Calculated properties

We ran AMSET (on r²SCAN's bands) on Zn3In4Te9 in C2 (light: sun, lifetime: 1, gap: HSE06, bands: semilocal) and found that its electron mobility in the cell is 286.6 cm2/V·s and its hole drift mobility in the PV cell is 95.4 cm2/V·s.